| Compound | Symmetry | Functional | Remark | Result |
|---|---|---|---|---|
| Hf2TiNi3PdAs4 | #6 | r²SCAN | - | bulk resistivity times mean free path along the axis where the product is largest 341 ×10⁻¹⁶ Ω m² |
| MgCuSi | #44 | r²SCAN | - | ⟨ε2^inter⟩ (800–2500 nm) 15 |
| Sr3Au3Ge2 | #63 | r²SCAN | - | Au 5d electron count per atom (filled states) 9.7; DOS-weighted average of E − EF over occupied Au 5d states -4.74 eV; Ge 4s electron count per atom (filled states) 1.7; DOS-weighted average of E − EF over occupied Ge 4s states -8.29 eV; Ge 4p electron count per atom (filled states) 3.7; DOS-weighted average of E − EF over occupied Ge 4p states -2.24 eV |
| RbNiPdF6 | C2 | r2SCAN+U | - | F 2p electron count per atom (filled states) 5.6; occupied F 2p band centre relative to the VBM -3.89 eV |
| Gd3Mg3CuIn2 | #189 | r²SCAN | - | magnetic moment 0.00 Bohr magnetons per atom |
| Na3Ir(NO2)6 | #166 | r²SCAN | - | Ir 5d electron count per atom (filled states) 7.4; occupied Ir 5d band centre relative to the VBM -2.15 eV; N 2p electron count per atom (filled states) 2.6; occupied N 2p band centre relative to the VBM -7.27 eV; O 2p electron count per atom (filled states) 4.5; occupied O 2p band centre relative to the VBM -3.48 eV |
| CaTh(PO4)2 | #2 | r²SCAN | - | formation enthalpy -3.22 eV/atom |
| Y2RhAgGa4 | #38 | r²SCAN | - | volume per atom 18.6 Å³/atom |
| MgRh5In4 | #123 | r²SCAN | metallic, and in good metals electrons carry most of the heat | Pugh ratio (K/G) 2.16; longitudinal sound velocity 5.04 km s⁻¹; shear-wave speed cs 2.70 km s⁻¹; vm 3.01 km s⁻¹; ΘD 355 K; κph,min 0.91 W/(m·K) |
| Sr2Pd4In3Ga | #115 | r²SCAN | - | magnitude of CQ(Ga) 12.3 MHz; highest zero-field quadrupole resonance frequency of the Ga nuclei 6.14 MHz |
| YGaGe | #156 | r²SCAN | - | EFG Vzz (Ge) -1.35 ×10²¹ V/m²; Ge-site field-gradient asymmetry parameter 0.00; magnitude of CQ(Ge) 6.41 MHz; highest zero-field quadrupole resonance frequency of the Ge nuclei 1.07 MHz |
| Y2AlGe6 | #12 | r²SCAN | - | EFG Vzz (Y) 2.11 ×10²¹ V/m²; Y-site field-gradient asymmetry parameter 0.74; EFG Vzz (Al) -0.79 ×10²¹ V/m²; Al-site field-gradient asymmetry parameter 0.95; magnitude of CQ(Al) 2.81 MHz; highest zero-field quadrupole resonance frequency of the Al nuclei 0.749 MHz |